According to PBEsol ΔSCF on r²SCAN+rVV10 geometries, a surface Ga atom (bonded to 3 O, and to N of the adsorbate; 1.0 Å below the adsorbate-free surface's top heavy atom) beside reacted Zr(NMe2)4 (turned into C8H25N4Zr (with H from the slab, on Ga and O)) on amorphous InGaZnO4 with 6.9 OH per nm² (coverage 0.86 per nm²) (remark: its lab check passed, but had no case like this; one small patch, and a learned potential made the glass; the surface is metastable, as it has a lower form; its calibration, in a metal, may not carry over; other products may be lower) has a core-level Ga 2p3/2 binding energy (from the vacuum level of the adsorbate-free surface, calibrated to one measured line) of 1121.68 eV.